First-principles data

Formula; Symmetry; System; Method; Remark; Defect formation energy [eV]
ordered Ga0.625Al0.375As0.5Sb0.5; Cm, monoclinic; neutral arsenic vacancy (site 2 of 4), 32-atom supercell, referenced to the pure elements; HSE06 hybrid DFT; doubtful: it includes the strain energy of another functional's geometry; 3.59